Calculated properties

r2SCAN predicts that ReSiW₂ (P4/nmm) has a computed band gap of 0.00 eV.